Calculated properties

r²SCAN+rVV10 predicts that a lone In atom on free-standing graphene with a single C vacancy, strained by +2% biaxially (at the site where it adsorbs) (remark: this method missed its lab check) has an out-of-plane distance from the center plane of the sheet of 1.93 Å.